r²SCAN, with independent particles predicts that Ba2TiO4 (P21/c) (gap: own) has a highest principal refractive index n_max (λ → ∞) of 2.00 and an E_0 (Wemple-DiDomenico model) of 8.4 eV.
self-consistent phonons (a learned potential corrected by r²SCAN+U, on DFT's structure as the potential relaxed it when warm) gives tetragonal WMoO6 (P4/nmm, #129) (temperature: 600) a SCPH anharmonicity parameter σ at T = 600 K with an r2SCAN+U-corrected interatomic potential and no zero-point fluctuations of 0.44.
r²SCAN+rVV10 gives tetragonal MgCdIn2 (P4/mmm, #123) a modulus of rigidity of 11 GPa and a Young's modulus of elasticity of 30 GPa.
Boltzmann equation in PET-MAD, on a structure that the potential relaxed and DFT didn't gives trigonal Ge2Si4As (P-3m1, #164) (temperature: 300) an orientationally averaged κ_ph at T = 300 K from the BTE with MLIP force constants of 29.60 W m⁻¹ K⁻¹, a phonon thermal conductivity in the direction of highest conductivity at 300 K from Boltzmann transport calculations with an ML potential of 43.04 W m⁻¹ K⁻¹, a min. principal κ_L (300 K, BTE, MLIP) of 2.71 W m⁻¹ K⁻¹, a ratio of maximum to minimum directional lattice thermal conductivity at 300 K from the Boltzmann transport equation with a machine learning interatomic potential of 15.87, an average isotopically pure lattice thermal conductivity at 300 K (BTE, machine-learning potential) of 33.06 W m⁻¹ K⁻¹ and an average fractional linewidth Γ/ω at T = 300 K from the phonon BTE with an ML potential of 0.34 %.
DFT (r2SCAN) gives trigonal Mn5Fe2H13 (P-31c, #163) a ρ of 4.47 g cm⁻³, a formation energy with respect to competing phases of 29 meV/atom, a cohesive energy of 2.87 eV atom⁻¹ and a N(E_F) of 0.21 per eV per atom.
DFT (r2SCAN) predicts that hexagonal Cu5Si3 (P63/mcm, #193) has an E_f of 0.19 eV atom⁻¹.
linear response in r²SCAN gives tetragonal CuGa2Al2 (I4/mmm, #139) (spin-orbit: if heavy) an electron-phonon coupling strength of 0.54.
DFT (r2SCAN) gives cubic LiBaIrF6 (F-43m, #216) an atomic volume of 14.3 A^3/atom.
PBEsol, for the best-conducting or the mean polarisation predicts that orthorhombic Mg3Zr4N7 (Cmmm, #65) (wavelength: 1064, thickness: 10) has a first plasmon energy E_p (best-conducting or mean polarisation) of 1.30 eV.
r²SCAN+rVV10 predicts that the trigonal Si2Te3(10-13) surface (P-31m, #162) has a surface energy per unit area of 0.26 J/m².
r²SCAN with the gap of HSE06, with independent particles gives BiIrS (P213) an Im(ñ) of the film at 365 nm of 2.34 and a n (film, λ = 365 nm) of 3.71.
r²SCAN+U gives trigonal KCoMn2O6 (P-31m, #162) (remark: the magnetic order is undecided) a site magnetic moment (max.) of 2.67 Bohr magnetons, a magnetisation μ_0M of 0.52 T and an energy of the lowest non-ferromagnetic order relative to the ferromagnetic state of 0.0 meV per magnetic atom.